Calculated properties

When an O atom (bonded to 4 Zn; 2.95 Å from the defect) at an O vacancy holding one H (charge +1; as H on metal; the missing O was bonded to 2 In and 2 Zn; nearest metals Zn at 1.9 Å, In at 2.2 Å, In at 2.4 Å, Zn at 2.7 Å and Zn at 3.6 Å) in amorphous In-Zn oxide (In:Zn = 1:5) is calculated with DFT (r2SCAN) (remark: not checked against measurements; a learned potential made the glass; without the cell's charged background, about 0.2 eV higher per unit of positive charge; with the core hole its sign may differ), the O 1s binding energy shift in the initial-state approximation, relative to the O mean in the pristine film is 0.08 eV and the initial-state O 1s core-level shift (CLS) from the same atom's binding energy in the pristine structure is 0.05 eV.

We ran DFT (r2SCAN) on an O atom (bonded to 4 In; 3.07 Å from the defect) at an O vacancy (charge +2; the missing O was bonded to 3 In; nearest metals In at 2.1 Å, In at 2.1 Å, In at 2.7 Å, Zn at 3.0 Å and In at 3.8 Å) in a-In-Zn-O (cation ratio In:Zn = 5:1) (remark: not checked against measurements; a learned potential made the glass; without the cell's charged background, about 0.2 eV higher per unit of positive charge; with the core hole its sign may differ) and found that its O 1s binding energy shift in the initial-state approximation, relative to the O mean in the pristine film is 0.38 eV and its initial-state O 1s core-level shift (CLS) from the same atom's binding energy in the pristine structure is 0.23 eV.